Calculated properties

compound; system; method; remark; result
β-Si3N4(0001) with 6.0 NH2 and 6.0 NH per nm²; "reaction N-H* + N-Si(NH2)3* → (N)2Si(NH2)2* + NH3 (condensation; following N-H* + SiCl4 → N-SiCl3* + HCl and then N-SiCl3* + NH3 → N-SiCl2(NH2)* + HCl and then N-SiCl2(NH2)* + NH3 → N-SiCl(NH2)2* + HCl and then N-SiCl(NH2)2* + NH3 → N-Si(NH2)3* + HCl; the grafted Si is bonded to one NH of the surface), 1.50 nm² cell"; RPBE//r²SCAN+rVV10; "not checked against measurements; a higher saddle may lie on the way"; energy barrier 2.47 eV
α-cristobalite SiO2(101) with 4.9 single silanols per nm²; etch step (*NH)SiF(CH3)2 + H2O(g) → *NH2 + SiF(CH3)2(OH)(g) (H2O breaking the last Si-N back bond), 1.63 nm² cell; HSE06-D3(BJ)//r²SCAN+rVV10 with a ωB97M-V cluster correction; r2SCAN+rVV10 missed its lab check on barriers; "activation barrier relative to the adsorbed reactants 1.27 eV; transition-state energy relative to the separated reactants 0.75 eV; Ea,rev (from adsorbed products) 1.39 eV"
otherwise H-covered Ge(001)-2×1; "reaction B(C2H5)2* → BH(C2H5)* + C2H4(g) (β-hydride elimination; the group's β H atom goes to the B atom that bore the alkyl) at the two atoms of one dimer (Ge-B(C2H5)2 and Ge-H), 2.56 nm² cell"; ωB97M-V//r²SCAN+rVV10 with a CCSD(T) cluster correction; "not checked against measurements; a lower path may exist; no saddle was found"; reaction barrier 1.61 eV
clean silicon (001) surface with the 2×1 reconstruction; reaction GeH3SiH3(g) → GeH2SiH3* + H* (dissociative adsorption) at facing atoms of two dimer rows (bare Si and bare Si), lateral cell size 2.36 nm²; r²SCAN+rVV10; "this method missed its lab check on barriers; a state with two lone dangling bonds may have a lower, spin-polarized form; no saddle was found; the barrier from the intact adsorbed state is unknown"; activation barrier from the start of the path 0.00 eV
ZnO(101̄0) (wurtzite, P6_3mc, bare surface); ligand transfer O* + GeF4 → O-GeF3* + F*, which hands F to a top Zn atom (originally bonded to 3 O), A = 1.34 nm² per surface cell; ωB97M-V//r²SCAN+rVV10; "not checked against measurements; a higher saddle may lie on the way; the saddle covers only a later part of the step"; "activation barrier relative to the adsorbed state 0.73 eV; transition-state energy relative to the separated reactants -1.87 eV"
clean Si0.5Ge0.5(001)-2×1, strained to the lattice of Si (−2.0%); "reaction PH3(g) → PH2* + H* (dissociative adsorption; PH2 goes to the Si atom and H to the Ge atom) at the two atoms of one dimer (bare Si and bare Ge), 2.36 nm² cell"; r²SCAN+rVV10; "this method missed its lab check on barriers; one random arrangement of the alloy"; "activation barrier relative to the adsorbed state 0.86 eV; transition-state energy relative to the separated reactants -0.41 eV; reverse barrier 1.44 eV"